We ran r2SCAN+rVV10 on the reaction O-Si(SiCl3)(OH)2* + H2O → O-Si(OH)3* + SiHCl3 (co-reactant's ligand exchange; following O-H* + Si2Cl6 → O-Si(SiCl3)Cl2* + HCl and then O-Si(SiCl3)Cl2* + H2O → O-Si(SiCl3)Cl(OH)* + HCl and then O-Si(SiCl3)Cl(OH)* + H2O → O-Si(SiCl3)(OH)2* + HCl; the grafted Si is bonded to one O of the surface; SiCl3 = trichlorosilyl) on α-cristobalite SiO2(101) with 4.9 single silanols per nm² (1.63 nm² cell) and found that its TS bond length of the new H-Si bond is 2.92 angstrom, its TS bond length of the new Si-O bond is 1.76 angstrom, its TS bond length of the scissile O-H bond is 0.98 angstrom and its Si-Si distance at the transition state (a bond that the reaction breaks) is 2.99 Å.